Computed values

formula, system, method, remark, isotropic part of the ¹³⁹La hyperfine tensor [MHz], anisotropic ¹³⁹La hyperfine coupling constant b (A∥ = a + 2b) [MHz]
A-type La₂O₃, "N-N pair (NO–NO), charge +1, spin 1/2, on the O site with 6 La at a mean 2.73 Å and the O site with 4 La at a mean 2.39 Å, about Cs symmetry, nucleus: La with 6 O at 2.33 to 2.73 Å and 1 N at 2.91 Å, 2.91 Å from the atom with the most spin, mean of 2 alike", PBEsol on HSE06 geometries, this charge is never the stable one; the isotropic part lacks core polarization, 0.92, 2.71